Relaxed structures from a DFT study of SiH2CH3 adsorbed on Ru/Si-terminated CsCl-type RuSi(110) precovered with 2.1 tmm per nm²

They can include metastable forms and reference structures, such as a clean host or a free molecule. Learned potentials proposed many of the starting structures, and made any amorphous part.

A slab (C9H17Ru32Si33), relaxed in rev-vdW-DF2 with the first 32 atoms held:
91
Lattice="10.1525 0 0 -3.3842 9.5719 0 0 0 22.5" pbc="T T F"
Ru 0.846 1.196 6
Si 3.384 1.196 6
Ru 5.922 1.196 6
Si 8.46 1.196 6
Si 0 3.59 6
Ru 2.538 3.59 6
Si 5.076 3.59 6
Ru 7.614 3.59 6
Ru -0.846 5.982 6
Si 1.692 5.982 6
Ru 4.23 5.982 6
Si 6.768 5.982 6
Si -1.692 8.375 6
Ru 0.846 8.375 6
Si 3.384 8.375 6
Ru 5.922 8.375 6
Si 0 0 8.072
Ru 2.538 0 8.072
Si 5.076 0 8.072
Ru 7.614 0 8.072
Ru -0.846 2.393 8.072
Si 1.692 2.393 8.072
Ru 4.23 2.393 8.072
Si 6.768 2.393 8.072
Si -1.692 4.786 8.072
Ru 0.846 4.786 8.072
Si 3.384 4.786 8.072
Ru 5.922 4.786 8.072
Ru -2.538 7.179 8.072
Si 0 7.179 8.072
Ru 2.538 7.179 8.072
Si 5.076 7.179 8.072
Ru 0.893 1.171 10.105
Ru 5.9 1.236 10.076
Ru 2.501 3.597 10.129
Ru 7.574 3.627 10.102
Ru -0.826 5.953 10.124
Ru 4.215 5.964 10.075
Ru 0.833 8.36 10.069
Ru 5.967 8.364 10.081
Si 3.426 1.191 10.246
Si 8.453 1.187 10.152
Si -0.023 3.558 10.173
Si 5.079 3.602 10.221
Si 1.701 5.989 10.175
Si 6.746 6.017 10.244
Si -1.685 8.387 10.216
Si 3.403 8.404 10.178
Ru 7.623 0.01 12.105
Ru 9.267 2.342 12.096
Si -1.649 4.726 12.139
Si -0.007 7.285 12.141
Ru 2.598 0.044 12.236
Si 1.621 2.415 12.151
Ru 4.202 2.442 12.234
Si 3.472 4.819 12.176
Ru 5.94 4.857 12.234
Ru 2.504 7.136 12.186
Ru -2.47 7.159 12.231
Si 6.73 2.379 12.267
Ru 0.864 4.795 12.284
Si 6.774 9.534 12.266
Si 4.94 7.272 12.798
Si 1.836 9.475 12.819
H 0.673 4.761 13.985
Si 1.606 6.226 14.227
C 2.62 0.342 14.449
C 6.241 4.983 14.441
C 3.896 2.491 14.5
C -2.321 6.905 14.496
C 3.846 1.084 14.589
C 6.523 6.391 14.576
C 5.102 0.299 14.703
H 1.714 0.89 14.735
H 2.961 3.023 14.691
H 7.068 4.321 14.724
H -1.501 6.211 14.698
C 5.368 7.317 14.678
H 4.791 2.955 14.91
H 5.296 4.695 14.902
H 0.49 6.992 14.894
H -2.187 7.907 14.895
H -0.704 8.918 14.892
H 5.964 0.89 15.037
H 5.647 8.331 14.992
H 4.556 6.926 15.297
H 1.596 8.965 15.312
H 3.409 5.008 15.568
C 2.497 5.579 15.774
H 1.803 4.933 16.335
H 2.755 6.429 16.425

A slab (C9H17Ru32Si33), relaxed in rev-vdW-DF2 with the first 32 atoms held:
91
Lattice="10.1525 0 0 -3.3842 9.5719 0 0 0 22.5" pbc="T T F"
Ru 0.846 1.196 6
Si 3.384 1.196 6
Ru 5.922 1.196 6
Si 8.46 1.196 6
Si 0 3.59 6
Ru 2.538 3.59 6
Si 5.076 3.59 6
Ru 7.614 3.59 6
Ru -0.846 5.982 6
Si 1.692 5.982 6
Ru 4.23 5.982 6
Si 6.768 5.982 6
Si -1.692 8.375 6
Ru 0.846 8.375 6
Si 3.384 8.375 6
Ru 5.922 8.375 6
Si 0 0 8.072
Ru 2.538 0 8.072
Si 5.076 0 8.072
Ru 7.614 0 8.072
Ru -0.846 2.393 8.072
Si 1.692 2.393 8.072
Ru 4.23 2.393 8.072
Si 6.768 2.393 8.072
Si -1.692 4.786 8.072
Ru 0.846 4.786 8.072
Si 3.384 4.786 8.072
Ru 5.922 4.786 8.072
Ru -2.538 7.179 8.072
Si 0 7.179 8.072
Ru 2.538 7.179 8.072
Si 5.076 7.179 8.072
Ru 0.88 1.188 10.088
Ru 5.886 1.215 10.085
Si 8.456 1.192 10.148
Ru 2.516 3.607 10.144
Ru 7.595 3.62 10.086
Ru -0.823 5.968 10.14
Ru 4.237 5.982 10.123
Ru 5.954 8.346 10.088
Ru 0.842 8.385 10.119
Si 3.399 8.396 10.121
Si 3.386 1.199 10.21
Si -0.019 3.562 10.15
Si 5.094 3.578 10.221
Si 1.702 5.99 10.206
Si 6.768 5.984 10.211
Si -1.712 8.391 10.218
Ru 9.299 2.388 12.079
Si 3.411 4.789 12.149
Si -0.018 7.217 12.121
Ru 4.203 9.529 12.06
Ru 2.527 0.002 12.216
Si 1.694 2.387 12.212
Ru 4.238 2.399 12.218
Ru 5.926 4.777 12.215
Si 8.453 4.782 12.205
Ru 2.505 7.142 12.223
Ru -2.525 7.181 12.222
Si 5.064 7.154 12.248
Si 1.674 9.552 12.248
Ru 0.85 4.774 12.312
Si 10.054 0.031 12.489
Si 6.828 2.305 12.491
H 0.731 4.744 14.024
Si 1.604 6.256 14.259
C 10.004 0.089 14.477
C 6.902 2.277 14.48
C 4.425 2.53 14.462
C 5.717 3.15 14.534
C 5.926 4.566 14.46
C -2.475 7.402 14.468
C -2.319 8.827 14.532
C -1.047 9.483 14.463
H 2.332 0.939 14.832
H 4.396 1.507 14.845
H 3.578 3.136 14.795
H 6.901 4.896 14.823
H 5.104 5.198 14.802
H -1.616 6.816 14.809
H 6.719 7.039 14.845
H -0.192 8.895 14.81
H -0.02 1.107 14.863
H 6.744 1.264 14.866
H 7.822 2.732 14.866
H 0.455 6.968 14.923
H 5.715 9.18 14.865
H 3.334 4.942 15.589
C 2.565 5.694 15.792
H 3.054 6.575 16.236
H 1.862 5.285 16.534

A slab (C9H17Ru32Si33), relaxed in rev-vdW-DF2 with the first 32 atoms held:
91
Lattice="10.1525 0 0 -3.3842 9.5719 0 0 0 22.5" pbc="T T F"
Ru 0.846 1.196 6
Si 3.384 1.196 6
Ru 5.922 1.196 6
Si 8.46 1.196 6
Si 0 3.59 6
Ru 2.538 3.59 6
Si 5.076 3.59 6
Ru 7.614 3.59 6
Ru -0.846 5.982 6
Si 1.692 5.982 6
Ru 4.23 5.982 6
Si 6.768 5.982 6
Si -1.692 8.375 6
Ru 0.846 8.375 6
Si 3.384 8.375 6
Ru 5.922 8.375 6
Si 0 0 8.072
Ru 2.538 0 8.072
Si 5.076 0 8.072
Ru 7.614 0 8.072
Ru -0.846 2.393 8.072
Si 1.692 2.393 8.072
Ru 4.23 2.393 8.072
Si 6.768 2.393 8.072
Si -1.692 4.786 8.072
Ru 0.846 4.786 8.072
Si 3.384 4.786 8.072
Ru 5.922 4.786 8.072
Ru -2.538 7.179 8.072
Si 0 7.179 8.072
Ru 2.538 7.179 8.072
Si 5.076 7.179 8.072
Ru 0.871 1.167 10.079
Ru 5.884 1.223 10.102
Ru 2.541 3.615 10.09
Ru 7.578 3.606 10.085
Ru -0.822 5.991 10.087
Ru 4.237 6 10.108
Ru 5.96 8.347 10.103
Ru 0.855 8.393 10.107
Si 3.351 1.211 10.238
Si 8.456 1.191 10.151
Si -0.022 3.557 10.195
Si 5.069 3.581 10.214
Si 1.688 5.972 10.181
Si 6.788 5.955 10.236
Si -1.701 8.369 10.209
Si 3.401 8.4 10.156
Ru 7.619 0.005 12.101
Ru 9.267 2.333 12.101
Si -0.072 7.186 12.138
Ru 4.199 2.353 12.231
Si 3.401 4.721 12.168
Ru 0.842 4.761 12.228
Ru 5.882 4.804 12.218
Ru 2.481 7.104 12.197
Ru 7.601 7.127 12.224
Si 5.006 7.213 12.166
Ru -0.828 9.548 12.217
Si 1.742 9.515 12.168
Si 6.748 2.408 12.261
Si -3.367 9.554 12.264
Si 1.532 2.394 12.727
Si -1.638 4.631 12.714
H 0.817 4.796 13.959
Si 1.617 6.255 14.25
C 4.153 2.085 14.462
C 5.783 5.097 14.47
C 7.402 6.999 14.456
C -0.561 9.542 14.474
C 2.91 1.379 14.577
C 1.657 2.168 14.647
C 8.238 4.651 14.632
C 7.102 5.602 14.566
H 5.043 1.511 14.744
H 4.984 5.811 14.675
H 0.351 8.982 14.694
H 6.592 7.676 14.752
H 4.127 3.083 14.9
H 5.638 4.103 14.89
H 0.426 6.91 14.907
H -1.777 7.266 14.87
H -1.473 9.106 14.877
H 0.804 1.601 15.038
H 7.957 3.657 15.003
H 1.77 3.126 15.165
H -1.048 5.052 15.171
H 3.299 4.873 15.568
C 2.566 5.66 15.782
H 3.105 6.514 16.22
H 1.855 5.285 16.534
